When NbMoSSe3 (P3m1, No. 156) is calculated with PBE+D3(BJ), the a-axis length is 3.311 Å and the lattice parameter c is 12.45 Å.

We ran r2SCAN meta-GGA on the (101) facet of φ-AgIn2 (I4/mcm, No. 140) (slab thickness = 8.9 Å) (remark: doubtful) and found that its average DOS within approximately ±0.2 eV of the Fermi level is 0.317 states/eV per atom.

When the (10-10) facet of magnesium silicon diphosphide (MgSiP2) (R-3m, No. 166) (slab thickness = 4.1 Å) is calculated with DFT (PBE), the vacuum work function is 4.91 eV.

When the (100) facet of Si3C2Ge (I-4m2, No. 119) (slab thickness = 9.8 Å) is calculated with DFT (PBE), the E_surf is 0.97 J/m^2.